- MoP (P-6m2), zinc at the molybdenum position, 1 in every 27 substituted: r2SCAN a-axis length 3.244 Å, c-axis lattice parameter 3.181 Å, average of the 6 shortest interatomic distances from the doping site 2.518 Å, ΔV/V (per-atom volumes) 0.514 %
- AuS₂Tl (P4/mbm), tin at the thallium position, 1 in every 8 substituted: PET-OMat-S (machine-learned potential) ΔE_sub 0.5 eV
- Ca2Pd3Zn (R-3m), neutral Zn vacancy, 24-atom cell, from the pure elements: HSE06 (remark: doubtful: it includes the strain energy of another functional's geometry) formation energy 1.8 eV
- Al₅NbRu₆(001) surface (Immm), t_film = 19.1 Å: MACE-MPA-0 (machine-learned potential) surface energy γ 2.2 J/m2
- CoFeSnTi(110) surface (F-43m), t_film = 8.5 Å: r2SCAN+rVV10 (remark: doubtful) magnetization M 0.8 μB per atom
- CCoY (P4₂/mmc), oxygen at the carbon position, 1 in every 8 substituted: HSE06 (remark: doubtful: it includes the strain energy of another functional's geometry) ΔE_sub -4.2 eV
- Al₆GaN₃P₄ (R3m), neutral vacancy on the aluminum sublattice (site 1 of 6), 42-site supercell, all Δμ = 0 relative to the elemental phases: SCAN (remark: doubtful: it includes the strain energy of another functional's geometry) formation energy 4.6 eV
- CsHgBrI2 (P21/m): r2SCAN+SOC (remark: doubtful) hole eff. mass (directional harmonic avg.) 1.340 m_e
- AlI₄Tl (P2₁/c), neutral copper in an interstitial position, supercell of 24 atoms: PBEsol (remark: doubtful: the cell isn't fully relaxed) M_tot per cell 0.333 μ_B, largest local magnetic moment (spin contribution) 0.042 μ_B
- AgBa₂CuLu₂S₆ (Amm2): PBEsol effective mass of electrons 0.60 m_e
- O₃ScV(11-20) surface (R-3), t_film = 7.7 Å: HSE06 (remark: doubtful: it includes the strain energy of another functional's geometry) surface energy γ 1.7 J/m2
- HfIr₂Sc, slab model of the (100) surface, approx. thickness: 9 Å, orientation: {110} (parent cubic basis), substitution: Pt for outermost Ir: HSE06 mean density of states in a window of roughly ±0.2 eV centred on EF 0.413 states/eV per atom
- AgPt₂Te₃(0001) surface (P-3m1), t_film = 5.2 Å: MS-PBEl VBM depth below vacuum 4.6 eV
- ordered Cs₀.₅K₀.₅NaTe (C2/m): HSE06 calculated max. energy gap near EF 2.814 eV, calculated E_gap (HOMO-LUMO) 2.814 eV
- Ge₄Pd₂Sr₃(110) surface (C2/m), t_film = 7.8 Å: r2SCAN surface energy γ 0.9 J/m2
- In₃Sc₂Sr (P4/mmm), neutral scandium-on-indium antisite defect (13-fold site), supercell of 24 atoms: HISS mean density of states in a window of roughly ±0.4 eV centred on EF 0.620 states/eV per atom
- IrTiZn₂(110) surface (F-43m), t_film = 8.6 Å: HSE06 (remark: doubtful: the cells may differ in a second way, such as a distortion that only some of them made, so their differences needn't come from the stated change) mean density of states in a window of roughly ±0.2 eV centred on EF 0.404 states/eV per atom
- S₂Sb₆Te₇(100) surface (C2/m), t_film = 8.3 Å: HSE06 calculated electronic band gap 1.2 eV
- Au₄CuGa₂ (Pbam): PBEsol lowest q = 0 optical phonon frequency ν_opt (minus sign if imaginary) 27.55 1/cm
- Ni8InSn2 (Immm), (001) surface, 10.9 Å film: HSE06 (remark: doubtful: it includes the strain energy of another functional's geometry) surface energy γ 1.9 J/m2
- Ga₂GeNa₂Se₆ (Fdd2), indium at the germanium position, 1 in every 4 substituted: HLE16 largest local magnetic moment (spin contribution) 0.131 μ_B
- CdCrF₆ (R-3), silver at the cadmium position, 1 in every 4 substituted: r2SCAN calculated E_gap (HOMO-LUMO) 0.000 eV
- Na2LiTaS4 (P-42m), neutral Ta-on-Li antisite, 32-atom cell: DD-r2SCANH (remark: doubtful) calculated max. energy gap near EF 3.607 eV
- AuPtSn₂Sr, slab model of the (100) surface, with a thickness of about 9 Å, orientation given in the ordered crystal's own axes: HSE06 (remark: doubtful) mean density of states in a window of roughly ±0.2 eV centred on EF 0.423 states/eV per atom
- Zn2NBr (Pna21), (100) surface, 9.3 Å film: SOGGA (remark: doubtful: it includes the strain energy of another functional's geometry) surface energy γ 0.7 J/m2
- AlCuGa₄O₈ (F-43m), neutral hydrogen in an interstitial position, supercell of 28 atoms: r2SCAN+rVV10 (remark: doubtful: a missing or small moment may come from starting with too little spin, or none) mean density of states in a window of roughly ±0.4 eV centred on EF 0.241 states/eV per atom
- Cu₂S₂SeSi(010) surface (Imm2), t_film = 22.0 Å: PET-MAD-S 1.6 (machine-learned potential) surface energy γ 0.3 J/m2
- Mg6MnO8 (Fm-3m), Na substituting for Mg, 16.7% Na: TM M_tot per cell 2 μ_B, largest local magnetic moment (spin contribution) 2.075 μ_B
- BiCuZn(110) surface (F-43m), t_film = 4.4 Å: HSE06 (remark: doubtful) mean density of states in a window of roughly ±0.2 eV centred on EF 0.177 states/eV per atom
- tetragonal Ge₃Ru₂: r2SCAN+D3(BJ)-ATM calculated max. energy gap near EF 0.461 eV, calculated E_gap (HOMO-LUMO) 0.461 eV; vs experiment: band gap = 0.34 eV (tetragonal (high-temperature), high-temperature phase, from resistivity, resistivity vs temperature)
- Ba2Mg17 (R-3m), neutral Mg vacancy (10-fold site), 38-atom cell, Ba-rich: r2SCAN+SOC (remark: doubtful: it includes the strain energy of another functional's geometry) formation energy 1.0 eV
- In₂Te₃ (C2/m), two-dimensional crystal, 2 monolayers: HSE06+D3 average nearest-neighbour interatomic distance 2.789 Å, out-of-plane distance between the outermost atoms 12.83 Å, average interlayer spacing 7.635 Å